Computed values

SevenNet-l3i5 (machine-learned potential) gives rhombohedral Zr4GeO10 in #166 a wavenumber of the lowest-lying optical phonon at the Brillouin zone centre (negative if imaginary) of -183.4 cm-1.
PET-OMat-S (machine-learned potential) predicts that Pt2SiO4 in Fd-3m has a wavenumber of the lowest-lying optical phonon at the Brillouin zone centre (negative if imaginary) of 55.36 cm-1.
PBEsol predicts that rhombohedral LiCu3O2 in #166 has a wavenumber of the lowest-lying optical phonon at the Brillouin zone centre (negative if imaginary) of 68.08 cm-1.
SevenNet-0 (machine-learned potential) predicts that orthorhombic FeMnF4 in #65 has a wavenumber of the lowest-lying optical phonon at the Brillouin zone centre (negative if imaginary) of 68.50 cm-1.
Tersoff (force field) predicts that hexagonal ordered Si0.25Ge0.75 in #187 (+2% [1-100] uniaxial strain) has a wavenumber of the lowest-lying optical phonon at the Brillouin zone centre (negative if imaginary) of 74.76 cm-1.
PBEsol predicts that K2NiF4-type Ca2SiO4 in #139 ((110) biaxial strain, ε = +2%) has a wavenumber of the lowest-lying optical phonon at the Brillouin zone centre (negative if imaginary) of 167.1 cm-1, a mean electronic dielectric constant ε∞ of 3.792 and a zero-frequency electronic refractive index (directional average) of 1.947. As measured, unstrained Ca2SiO4 (larnite) has a refractive index of 1.715 (at 589 nm, single tabulated value).
Stillinger-Weber (force field) gives hexagonal HgTe in #181 a wavenumber of the lowest-lying optical phonon at the Brillouin zone centre (negative if imaginary) of 15.11 cm-1.
MACE-MPA-0 (machine-learned potential) predicts that WCu5 in R-3c has a wavenumber of the lowest-lying optical phonon at the Brillouin zone centre (negative if imaginary) of 58.44 cm-1.
LAK gives Si2GeSn in P-4m2 a wavenumber of the lowest-lying optical phonon at the Brillouin zone centre (negative if imaginary) of 99.37 cm-1.
PBEsol predicts that trigonal ordered HgSe0.5Te0.5 in #156 (lattice parameters set to Cd2SeTe values) has a wavenumber of the lowest-lying optical phonon at the Brillouin zone centre (negative if imaginary) of 16.89 cm-1.
r²SCAN+D3(BJ) gives trigonal ordered Al0.5In0.5CuO2 in #164 a wavenumber of the lowest-lying optical phonon at the Brillouin zone centre (negative if imaginary) of 50.88 cm-1.
PBEsol predicts that hexagonal Mg3BiPAs2 in #187 (pressure: 2 GPa) has a wavenumber of the lowest-lying optical phonon at the Brillouin zone centre (negative if imaginary) of -43.61 cm-1.